Compound	System	Theory	Remark	Result
amorphous indium gallium oxide with an atomic In:Ga ratio of 1:5	O atom (bonded to 3 Ga; 3.88 Å from the defect) at interstitial H (charge -1; as a hydroxyl; nearest metals Ga at 2.4 Å, In at 2.6 Å, Ga at 2.7 Å, Ga at 2.9 Å and Ga at 2.9 Å)	LAK on r2SCAN geometries	such values missed their lab check; a learned potential made the glass; metals trap two of the electrons, and in HSE06 such forms are almost never as stable as charge +1	C_Q (e²qQ/h) of ¹⁷O 5.88 MHz
a-InGaZnO (In:Ga:Zn = 1:4:1)	O atom (bonded to 3 Ga; 2.84 Å from the defect) at interstitial H (charge +1; as a hydroxyl; nearest metals Ga at 2.4 Å, Zn at 2.5 Å, In at 2.6 Å, In at 2.8 Å and Zn at 3.4 Å)	HSE06 on r2SCAN geometries	such values missed their lab check; a learned potential made the glass	C_Q (e²qQ/h) of ¹⁷O 5.77 MHz
amorphous InGaZnO4 (a-InGaZnO4)	O atom (bonded to 1 In, 1 Ga and 2 Zn; 2.37 Å from the defect) at an O vacancy holding one H (charge -1; as H on metal; the missing O was bonded to 2 In and 1 Zn; nearest metals In at 1.8 Å, In at 1.9 Å, Zn at 2.2 Å, Ga at 2.8 Å and Ga at 3.0 Å)	LAK on r2SCAN geometries	such values missed their lab check; a learned potential made the glass; the structure isn't a minimum in HSE06; it may ionize in a larger cell; metals trap two of the electrons, and in HSE06 such forms are almost never as stable as charge +1	C_Q (e²qQ/h) of ¹⁷O 2.81 MHz
amorphous indium gallium oxide with an atomic In:Ga ratio of 3:1	O atom (bonded to 3 In and 1 Ga at 1.83 to 2.30 Å), defect-free, quenched sample 6	LAK on r2SCAN geometries	such values missed their lab check; a learned potential made the glass	C_Q (e²qQ/h) of ¹⁷O -2.50 MHz
amorphous In-Ga-Zn oxide (In:Ga:Zn = 3:2:1)	O atom (bonded to 2 In and 2 Zn at 1.98 to 2.15 Å), defect-free, quenched sample 5	r2SCAN with semicore states	such values missed their lab check; a learned potential made the glass	C_Q (e²qQ/h) of ¹⁷O -1.81 MHz
amorphous indium gallium oxide with an atomic In:Ga ratio of 2:1	O atom (bonded to 1 In and 3 Ga; 2.90 Å from the defect) at an O vacancy holding one H (charge +1; as H on metal; the missing O was bonded to 2 In and 2 Ga; nearest metals Ga at 1.8 Å, In at 2.2 Å, Ga at 2.3 Å, In at 2.4 Å and Ga at 3.4 Å)	HSE06 on r2SCAN geometries	such values missed their lab check; a learned potential made the glass; the structure isn't a minimum in HSE06	C_Q (e²qQ/h) of ¹⁷O 5.16 MHz
amorphous gallium zinc oxide with an atomic Ga:Zn ratio of 1:2	O atom (bonded to 2 Ga and 1 Zn; 2.86 Å from the defect) at an O vacancy (charge 0; the missing O was bonded to 1 Ga and 2 Zn; nearest metals Ga at 1.5 Å, Zn at 1.5 Å, Zn at 1.9 Å, Ga at 3.0 Å and Zn at 3.3 Å)	r²SCAN	such values missed their lab check; a learned potential made the glass	C_Q (e²qQ/h) of ¹⁷O 4.38 MHz; asymmetry parameter of the nuclear quadrupole interaction 0.41
amorphous indium zinc oxide with an atomic In:Zn ratio of 5:1	O atom (bonded to 3 In; 3.78 Å from the defect) at interstitial H (charge -1; as a hydroxyl; nearest metals In at 2.6 Å, In at 2.8 Å, In at 2.8 Å, In at 2.8 Å and In at 2.8 Å)	LAK on r2SCAN geometries	such values missed their lab check; a learned potential made the glass; it may ionize in a larger cell; metals trap two of the electrons, and in HSE06 such forms are almost never as stable as charge +1; includes a lasting rearrangement of the glass	C_Q (e²qQ/h) of ¹⁷O 4.52 MHz
amorphous gallium zinc oxide with an atomic Ga:Zn ratio of 5:1	O atom (bonded to 3 Ga and 1 Zn; to 2 Ga and 1 Zn without the defect; 2.44 Å from the defect) at interstitial H (charge -1; as H on metal; nearest metals Ga at 1.6 Å, Ga at 2.3 Å, Ga at 2.6 Å, Ga at 3.0 Å and Ga at 3.2 Å)	LAK on r2SCAN geometries	such values missed their lab check; a learned potential made the glass; usually not the lowest form at this charge	C_Q (e²qQ/h) of ¹⁷O 3.29 MHz
amorphous In-Zn oxide (In:Zn = 1:5)	O atom (bonded to 4 Zn; 2.59 Å from the defect) at an O vacancy holding two H (charge 0; as two H on metals; the missing O was bonded to 4 Zn; nearest metals Zn at 1.7 Å, Zn at 2.0 Å, Zn at 2.1 Å, Zn at 2.6 Å and In at 3.1 Å)	r²SCAN	such values missed their lab check; a learned potential made the glass	C_Q (e²qQ/h) of ¹⁷O 0.94 MHz; asymmetry parameter of the nuclear quadrupole interaction 0.78
a-InGaZnO (In:Ga:Zn = 2:3:1)	O atom (bonded to 3 In and 1 Ga; 2.53 Å from the defect) at an O vacancy with one H 5.5 Å away (charge +1; as H on metal; the missing O was bonded to 1 In and 2 Ga; the metals nearest to the vacant site are Ga at 1.8 Å, Ga at 2.1 Å, In at 2.3 Å, Ga at 2.8 Å and Ga at 3.3 Å)	HSE06 on r2SCAN geometries	such values missed their lab check; a learned potential made the glass	C_Q (e²qQ/h) of ¹⁷O 2.85 MHz
amorphous Ga2O3 (a-Ga2O3)	O atom (bonded to 3 Ga; 2.84 Å from the defect) at interstitial H (charge -1; as a hydroxyl; nearest metals Ga at 2.4 Å, Ga at 2.6 Å, Ga at 2.6 Å, Ga at 2.7 Å and Ga at 2.8 Å)	r²SCAN	such values missed their lab check; a learned potential made the glass; metals trap two of the electrons; includes a lasting rearrangement of the glass	C_Q (e²qQ/h) of ¹⁷O 5.90 MHz; asymmetry parameter of the nuclear quadrupole interaction 0.64
amorphous gallium zinc oxide with an atomic Ga:Zn ratio of 2:1	O atom (bonded to 2 Ga and 1 Zn; 3.42 Å from the defect) at interstitial H (charge +1; as a hydroxyl; nearest metals Ga at 2.3 Å, Zn at 2.6 Å, Zn at 2.6 Å, Ga at 3.0 Å and Zn at 3.3 Å)	LAK on r2SCAN geometries	such values missed their lab check; a learned potential made the glass	C_Q (e²qQ/h) of ¹⁷O 5.36 MHz
amorphous indium zinc oxide with an atomic In:Zn ratio of 1:1	O atom (bonded to 2 In and 2 Zn at 1.98 to 2.17 Å), defect-free, quenched sample 6	LAK on r2SCAN geometries	such values missed their lab check; a learned potential made the glass; the sign means little, as η is near 1	C_Q (e²qQ/h) of ¹⁷O -2.80 MHz
a-InGaZnO (In:Ga:Zn = 2:1:3)	O atom (bonded to 1 In and 3 Zn; 2.95 Å from the defect) at an O vacancy holding one H (charge +1; as H on metal; the missing O was bonded to 4 In; nearest metals In at 2.1 Å, In at 2.2 Å, In at 2.4 Å, In at 2.7 Å and Zn at 3.0 Å)	HSE06 on r2SCAN geometries	such values missed their lab check; a learned potential made the glass	C_Q (e²qQ/h) of ¹⁷O 2.04 MHz
amorphous indium gallium oxide with an atomic In:Ga ratio of 1:2	O atom (bonded to 2 In and 2 Ga at 1.93 to 2.21 Å), defect-free, quenched sample 8	LAK on r2SCAN geometries	such values missed their lab check; a learned potential made the glass	C_Q (e²qQ/h) of ¹⁷O 1.19 MHz